Calculated properties

Ag2Pb2Ni3O6 (P-31m) was studied in r2SCAN meta-GGA, where its maximum spin magnetic moment on a single atom equals 1.290 μB.
NbW2Mo3C6 (P3m1) was studied in r2SCAN meta-GGA, where its cell parameter a equals 2.935 angstrom, its unit-cell edge length c equals 17.04 angstrom, its D_calc equals 10.72 g/cm³, its average nearest-neighbor distance ⟨dNN⟩ equals 2.195 angstrom, its shortest Mo–neighbor distance in the first coordination shell equals 2.167 angstrom and its maximum first-shell Mo–neighbour separation r_max equals 2.220 angstrom.
TaSiC2 (P63mc) was studied in optB88-vdW (remark: doubtful: it includes the strain energy of another functional's geometry), where its heat of formation equals -0.06 eV/atom.
Within DFT (PBE), Ba2MnNiO6 (P4/mmm) (-1% uniaxial strain along [110]) is found to have a volume per atom of 12.4 Å3/atom.
Within r2SCAN meta-GGA, AgAlPtRu (F-43m) is found to have a heat of formation of -0.17 eV/atom.
bcc iron (Im-3m) (under uniaxial strain of +2.25% in the [110] direction, other dimensions fixed) was studied in MEAM (force field), where its E(ε) − E(0) equals 5.496 meV atom⁻¹ and its uniaxial stress (tension positive) equals 6.487 GPa.
Ca2TiSnO6 (P4/mmm) was studied in DFT (PBEsol), where its heat of formation equals -2.65 eV/atom.
Within PBE+D3(BJ), Al3Ga3N4P2 (Amm2) (remark: doubtful: the cells may differ in a second way, such as a distortion that only some of them made, so their differences needn't come from the stated change) is found to have a heat of formation of -0.31 eV/atom.